Simulation summary

Compound; Symmetry; Case; Functional; Remark; Effective mass of electrons [m_0]
PbCd3SeTe3; Pmm2; -; PBEsol; -; 0.25
ordered SnSe0.5Te0.5; -; ultrathin sheet; LDA; doubtful; 0.11
AgAuAl2S4; P2221; -; HSE06; -; 0.22
K2CAs2; C2/m; -; optB88-vdW; -; 1.17
tetragonal perovskite potassium niobium oxide; -; +1.8% [110]/[001] shear strain; PBEsol; doubtful: the cells may differ in a second way, such as a distortion that only some of them made, so their differences needn't come from the stated change; 0.48
ZrSSe; Pmn21; -; r2SCAN+rVV10; -; 0.70
C9H5N; P-1; under 1.5 GPa pressure; LDA; doubtful; 2.44
CsLuCdSe3; Cmcm; -; PBEsol; -; 0.21
La2STeH2; P-3m1; under uniaxial strain of +1% in the [1-100] direction; r2SCAN; -; 0.39
carbon diselenide; Pbcn; -; vdW-DF3-opt2; doubtful; 1.45
Ag2CdSiS2Se2; C2; -; PBEsol; -; 0.12
Na2LiRhH6; P-3m1; -; LDA; -; 0.53